{"compound": "Ca2TiVO6", "space_group": "C2/m", "system": "neutral Ti vacancy, 40-atom cell", "method": "GGA-PBEsol", "density of states within about 0.4 eV of the Fermi energy [states/eV per atom]": 0.001, "total magnetic moment per cell [μB]": 0.000, "maximum local spin moment [μB]": 0.000}
{"compound": "hexagonal Mg₃Y₃PtPd₂", "space_group": "P6̄2m", "method": "HSE", "density of states within about 0.2 eV of the Fermi energy [states/eV per atom]": 0.575}
{"compound": "(010) monoclinic Ni₂GaS₃ surface", "space_group": "Cc", "system": "5.4 Å thick film", "method": "HSE", "calculated band-gap energy [eV]": 0.00}
{"compound": "TiNb3C3", "space_group": "R3m", "system": "(11-20) surface, 6.2 Å film", "method": "GGA-PBEsol", "calculated band-gap energy [eV]": 0.00}
{"compound": "(001) orthorhombic SrMgSn surface", "space_group": "Pnma", "system": "13.1 Å thick film", "method": "HSE", "calculated band-gap energy [eV]": 0.43}
{"compound": "(100) orthorhombic Y₃GaSi₃ surface", "space_group": "Imm2", "system": "9.7 Å thick film", "method": "HISS", "remark": "doubtful: it includes the strain energy of another functional's geometry", "surface energy γ [J/m^2]": 1.29}
{"compound": "ScPd2Pb", "space_group": "Fm-3m", "method": "r2SCAN+rVV10", "remark": "doubtful: it includes the strain energy of another functional's geometry", "E_f [eV atom⁻¹]": -0.71}
{"compound": "YCuSi", "space_group": "Pmmm", "method": "SOGGA", "density of states within about 0.4 eV of the Fermi energy [states/eV per atom]": 0.515}
{"compound": "monoclinic InAlBSb₃", "space_group": "Cm", "method": "BEEF-vdW", "density of states within about 0.4 eV of the Fermi energy [states/eV per atom]": 0.070}
{"compound": "rhombohedral Sc₈C₃Se₃O", "space_group": "R3̄m", "system": "P incorporated on the C sublattice, on 1 of 6 sublattice sites", "method": "r2SCAN+SOC", "remark": "doubtful: it includes the strain energy of another functional's geometry", "energy of substitution [eV]": -0.76}
{"compound": "(001) cubic BaPdGe surface", "space_group": "P2₁3", "system": "10.1 Å thick film", "method": "r²SCAN", "work function φ [eV]": 2.99}
{"compound": "(100) orthorhombic Sc₃SiSe₂ surface", "space_group": "Immm", "system": "7.6 Å thick film", "method": "GGA-PBEsol", "density of states within about 0.2 eV of the Fermi energy [states/eV per atom]": 0.488}
{"compound": "NbNi", "space_group": "P4/mmm", "system": "(110) surface, 9.6 Å film", "method": "DFT-LDA", "work function φ [eV]": 4.32}
{"compound": "SrZr2Pt2", "space_group": "I4/mmm", "system": "neutral Pt interstitial, 25-atom cell, from the pure elements", "method": "optB88-vdW", "remark": "doubtful: it includes the strain energy of another functional's geometry", "formation enthalpy [eV]": -0.35}
{"compound": "La4Pd2Ag5", "space_group": "P2/m", "method": "MACE-MPA-0 (machine-learned potential)", "E_f [eV atom⁻¹]": -0.45}
{"compound": "tetragonal Ca₂LaAu₂", "space_group": "P4/mbm", "method": "HSE", "remark": "doubtful: it includes the strain energy of another functional's geometry", "E_f [eV atom⁻¹]": -0.63}
{"compound": "(110) monoclinic VAlO₃ surface", "space_group": "P2₁/m", "system": "10.4 Å thick film", "method": "GGA-PBEsol", "remark": "not the ground state", "work function φ [eV]": 4.49}
{"compound": "tetragonal Hf₄NbN₅", "space_group": "I4/m", "system": "neutral Hf vacancy, 30-atom cell, chemical potentials of the pure elements", "method": "GGA-PBEsol", "formation enthalpy [eV]": 2.45}
{"compound": "(111) cubic CaTl₃ surface", "space_group": "Pm3̄m", "system": "16.5 Å thick film", "method": "r²SCAN", "surface energy γ [J/m^2]": 0.43}
{"compound": "Ga4NAs2Sb", "space_group": "I-42m", "system": "O substituting for N, 1 in 4", "method": "TASK", "calculated largest eigenvalue gap in the neighborhood of the Fermi level [eV]": 0.718, "calculated energy of the lowest unoccupied state relative to the highest occupied state [eV]": 0.000}
{"compound": "triclinic InSe₃", "space_group": "P1", "method": "PET-OMat-S+D3(BJ) (machine-learned potential)", "average volume per atom [Å³/atom]": 28.1}
{"compound": "hexagonal Sr₂Zn₆Ga₃", "space_group": "P6̄2m", "method": "rev-vdW-DF2", "density of states within about 0.4 eV of the Fermi energy [states/eV per atom]": 0.413}
{"compound": "HfZrTa2Si2", "space_group": "I4mm", "system": "(100) surface, 7.6 Å film", "method": "r²SCAN", "work function φ [eV]": 4.14}
{"compound": "CsRbBr2F2", "space_group": "I4mm", "method": "HSE", "lattice parameter a [Å]": 4.221, "lattice parameter c [Å]": 20.12}